Simulation summary

Q: What does DFT-PBEsol give for Mo4Ir3Ni3 (P3m1)?
A: The ρ is 13.79 g/cm^3, the ⟨d$_{NN}$⟩ is 2.606 angstrom, the lattice constant a is 2.702 angstrom, the unit-cell parameter c is 21.65 angstrom and the avg. NN distance at the Ir site (12 neighbors) is 2.660 angstrom.

Q: What does DFT-r2SCAN give for Mo$_6$W$_5$Ru (Immm, no. 71)?
A: The ρ is 14.10 g/cm^3, the ⟨d$_{NN}$⟩ is 2.717 angstrom, the lattice constant a is 4.452 angstrom, the lattice parameter b is 6.315 angstrom, the unit-cell parameter c is 13.37 angstrom and the avg. NN distance at the Mo site (8 neighbors) is 2.730 angstrom.

Q: What does DFT-PBEsol give for RuPd$_4$PtSi$_3$ (Amm2, no. 38)?
A: The ρ is 10.62 g/cm^3, the ⟨d$_{NN}$⟩ is 2.417 angstrom, the lattice constant a is 3.620 angstrom, the lattice parameter b is 10.38 angstrom, the unit-cell parameter c is 6.706 angstrom and the avg. NN distance at the Pt site (4 neighbors) is 2.430 angstrom.

Q: What does r²SCAN+D3(BJ) give for arsenic (As) (P4$_2$/mnm, no. 136)?
A: The ρ is 5.522 g/cm^3, the ⟨d$_{NN}$⟩ is 2.274 angstrom, the lattice constant a is 3.867 angstrom, the unit-cell parameter c is 6.027 angstrom and the average As-site bond length (first coordination sphere) is 2.274 angstrom.
Experiment gives As (gray arsenic (α), R-3m) a density of 5.73 g/cm³.

Task: estimate the DFT-r2SCAN result for AgCd$_2$AlSe$_4$ (Cm, no. 8).
Answer: ρ 5.235 g/cm^3, ⟨d$_{NN}$⟩ 2.500 angstrom, lattice constant a 15.41 angstrom, lattice parameter b 4.174 angstrom, unit-cell parameter c 7.405 angstrom and interaxial angle β in the conventional cell 115.8 deg

Task: estimate the DFT-PBEsol result for RbTlZn$_2$As$_2$ (P$\bar{3}$m1, no. 164).
Answer: ρ 6.066 g/cm^3, ⟨d$_{NN}$⟩ 2.776 angstrom, lattice constant a 4.195 angstrom, unit-cell parameter c 10.25 angstrom and avg. NN distance at the As site (3 neighbors) 2.426 angstrom

Task: estimate the DFT-r2SCAN result for La$_4$Ag$_2$CdGa (R$\bar{3}$m, no. 166).
Answer: ρ 7.009 g/cm^3, ⟨d$_{NN}$⟩ 3.241 angstrom, lattice constant a 5.417 angstrom, unit-cell parameter c 26.67 angstrom and avg. NN distance at the Cd site (14 neighbors) 3.531 angstrom

Task: estimate the DFT-HSE06 result for calcium dihydride (CaH$_2$) (Fm$\bar{3}$m, no. 225) (biaxial ε$_∥$ = +0.5%, (001) plane).
Answer: ρ 1.736 g/cm^3, ⟨d$_{NN}$⟩ 2.356 angstrom, shortest Ca–X distance (X in the first shell) 2.356 angstrom, maximum first-shell bond length around calcium 2.356 angstrom and strain component in the direction normal to (001) -0.190 %
When unstrained CaH2 (distorted PbCl2 type, Pnma) is measured, the density is 1.9 g/cm³.

Q: What does DFT-PBEsol give for Pb$_2$Mg$_2$SSe$_3$ (P4mm, no. 99)?
A: The ρ is 6.306 g/cm^3, the ⟨d$_{NN}$⟩ is 2.690 angstrom, the lattice constant a is 4.114 angstrom, the unit-cell parameter c is 11.39 angstrom and the avg. NN distance at the Mg site (6 neighbors) is 2.818 angstrom.

Task: estimate the DFT-r2SCAN result for HfPb2 (Cmcm).
Answer: ρ 13.14 g/cm^3, ⟨d$_{NN}$⟩ 3.098 angstrom, lattice constant a 4.295 angstrom, lattice parameter b 15.78 angstrom, unit-cell parameter c 4.424 angstrom and average Pb-site bond length (first coordination sphere) 3.155 angstrom

Q: What does DFT-r2SCAN give for YSc3Sb3Te (Imma)?
A: The ρ is 5.561 g/cm^3, the ⟨d$_{NN}$⟩ is 2.964 angstrom, the lattice constant a is 8.453 angstrom, the lattice parameter b is 11.97 angstrom and the unit-cell parameter c is 8.458 angstrom.

Q: What does DFT-r2SCAN give for Ag$_2$HgSiSe$_4$ (Pmn2$_1$, no. 31)?
A: The ρ is 6.113 g/cm^3, the ⟨d$_{NN}$⟩ is 2.414 angstrom, the lattice constant a is 8.109 angstrom, the lattice parameter b is 7.327 angstrom, the unit-cell parameter c is 6.952 angstrom and the avg. NN distance at the Si site (4 neighbors) is 2.291 angstrom.

Task: estimate the r²SCAN+D3(BJ) result for C$_4$H$_{12}$Br$_4$FeP (F$\bar{4}$3m, no. 216) (biaxial ε$_∥$ = +1%, (001) plane).
Answer: ρ 2.297 g/cm^3, ⟨d$_{NN}$⟩ 1.407 angstrom, shortest C–X distance (X in the first shell) 1.090 angstrom, maximum first-shell bond length around carbon 1.090 angstrom and strain component in the direction normal to (001) -0.583 %

Q: What does DFT-r2SCAN give for AuPAs (P2$_1$3, no. 198)?
A: The ρ is 8.804 g/cm^3, the ⟨d$_{NN}$⟩ is 2.381 angstrom, the lattice constant a is 6.114 angstrom and the avg. NN distance at the P site (4 neighbors) is 2.466 angstrom.

Q: What does r²SCAN+rVV10 give for Ca$_2$CoO$_2$Cl$_2$ (I4/mmm, no. 139)?
A: The ρ is 3.640 g/cm^3, the ⟨d$_{NN}$⟩ is 2.295 angstrom, the lattice constant a is 3.905 angstrom, the unit-cell parameter c is 14.48 angstrom and the avg. NN distance at the Ca site (4 neighbors) is 2.476 angstrom.

Q: What does DFT-PBEsol give for La$_4$InGaN$_2$ (P$\bar{6}$m2, no. 187)?
A: The ρ is 6.692 g/cm^3, the ⟨d$_{NN}$⟩ is 2.761 angstrom, the lattice constant a is 3.652 angstrom, the unit-cell parameter c is 16.50 angstrom and the avg. NN distance at the La site (3 neighbors) is 2.547 angstrom.